DFT results

We ran SevenNet-l3i5 (machine-learned potential) on MgLa₂HfO₆ in R3̄ and found that its volume is 13 Å³ per atom.

We ran PBEsol on Ba₂Mg₃Ge in R3̄m (remark: without LO-TO splitting) and found that its top optical phonon is 275 cm⁻¹.

We ran r2SCAN on TaNO in I4₁md (-1.5% isotropic strain within the (001) plane) (remark: doubtful: two programs disagree under PBEsol) and found that its birefringence (extraordinary less ordinary index) is -0.048.

We ran TM on Al4CN2O in I-42m (at 12 GPa) and found that its volume is 10 Å³ per atom.

We ran HSE06 on SrMgAl2Ge2 in P-3m1 and found that its density of states within about 0.2 eV of the Fermi level is 0.252 states/eV per atom.

We ran r2SCAN on BaZnMgTe₃ in Cmcm (remark: doubtful) and found that its mean electronic relative permittivity is 8.371 and its long-wavelength refractive index (mean over directions) is 2.893.

We ran LAK on rock-salt HfN (uniaxial [111] strain of -2.4%) and found that its density of states within about 0.2 eV of the Fermi level is 0.287 states/eV per atom and its mean Fermi velocity is 11.17 10⁵ m/s.

When Cd₂Zn₂Se₃Te in C2 is calculated with PET-MAD-S 1.6 (machine-learned potential), the volume is 27 Å³ per atom.

When Au2SiS3 in Cc is calculated with r2SCAN, the static permittivity is 9.

When LaTeO₃F in P1̄ (uniaxial [100] strain of +1%) is calculated with PET-OMat-S (machine-learned potential), the energy relative to the unstrained cell is 0.498 meV/atom and the uniaxial stress, positive in tension is 0.859 GPa.

We ran SG4 on Ti₅Te in Cmmm (at 8 gigapascals) and found that its density of states within about 0.2 eV of the Fermi level is 1.363 states/eV per atom.

When Ta₄P₄TeSe₃ in C2 is calculated with SG4, the energy of formation is -0.7 eV per atom.

We ran r2SCAN on ScInGa₂N₄ in P3m1 (at 1.5 gigapascals) and found that its change in volume is -0.900 %.

We ran optB88-vdW on Cd2ZnSeTe2 in Imm2 and found that its computed smallest direct gap is 0.384 eV.

We ran r2SCAN on BaMg₂In₂ in I4/mmm and found that its density is 4.612 g/cm³, its mean distance to the nearest neighbour is 3.092 Å, its lattice constant a is 4.892 Å, its lattice constant c is 12.50 Å and its mean distance from the In site to its 5 nearest neighbours is 2.952 Å.

When CdZn₅Te₆ in Pmm2 is calculated with PET-OMAD-S (machine-learned potential), the mean lattice thermal conductivity at 300 K is 7.591 W/(m K) and the mean lattice thermal conductivity at 300 K with a single isotope of each element is 7.786 W/(m K).